Simulation summary

- monoclinic Al1 As4 Ga1 In2 [P2/m]: DFT-HSE06 near-Fermi-level density of states (DOS, window half-width ≈ 0.4 eV) 0.230 states/eV per atom, maximum phonon frequency at Γ (simulation cell) 279.0 cm-1
- GeSi11C2 [R3m], -2.4% uniaxial strain along [0001]: GFN1-xTB (tight binding) near-Fermi-level density of states (DOS, window half-width ≈ 0.4 eV) 0.116 states/eV per atom
- monoclinic S2 Sn2 Te1 [C2/m]: r²SCAN+rVV10 near-Fermi-level density of states (DOS, window half-width ≈ 0.4 eV) 0.371 states/eV per atom, isotropic shear modulus μ (Hill approximation) 16.09 GPa, Hill Young's modulus EH 41.91 GPa, maximum phonon frequency at Γ (simulation cell) 258.5 cm-1, polycrystalline Poisson's ratio ν (Hill average) 0.303, polycrystalline P-wave velocity 3.225 km/s
- La4Ru4Si3Ge [I4mm]: OFR2 near-Fermi-level density of states (DOS, window half-width ≈ 0.4 eV) 0.687 states/eV per atom
- orthorhombic As1 Ba2 P1 Zr2 [Imma]: r²SCAN+rVV10 near-Fermi-level density of states (DOS, window half-width ≈ 0.4 eV) 0.745 states/eV per atom
- orthorhombic As3 Au4 Ca4 P1 [Fmm2]: AM05 near-Fermi-level density of states (DOS, window half-width ≈ 0.4 eV) 0.259 states/eV per atom, ΔE_mix vs. P-6m2 CaAuAs and P-6m2 CaAuP -0.301 meV atom⁻¹
- RhCu2Ag2 [C2/m]: AM05 near-Fermi-level density of states (DOS, window half-width ≈ 0.4 eV) 0.645 states/eV per atom, ΔE_mix vs. I4/m RhCu4 and I4/m RhAg4 69.32 meV atom⁻¹
- tetragonal Ag6 Au1 Li1 Pt4 [I4/mmm]: WC (remark: doubtful) near-Fermi-level density of states (DOS, window half-width ≈ 0.4 eV) 0.477 states/eV per atom
- Ti2TaAlC2 [P63mc]: r²SCAN+SOC near-Fermi-level density of states (DOS, window half-width ≈ 0.4 eV) 0.312 states/eV per atom
- orthorhombic Ti1 V3 [Cmmm]: DFT-r2SCAN near-Fermi-level density of states (DOS, window half-width ≈ 0.4 eV) 1.574 states/eV per atom, maximum phonon frequency at Γ (simulation cell) 262.2 cm-1
- orthorhombic Ca1 Ni1 P2 Pd1 [F222]: DFT-PBEsol near-Fermi-level density of states (DOS, window half-width ≈ 0.4 eV) 0.456 states/eV per atom
- monoclinic Al3 Hf2 N4 Y1 [Cm]: HSE06+D3(BJ) near-Fermi-level density of states (DOS, window half-width ≈ 0.4 eV) 0.250 states/eV per atom, ΔE_mix vs. R-3m Al2HfN2 and R-3m Y2HfN2 69.40 meV atom⁻¹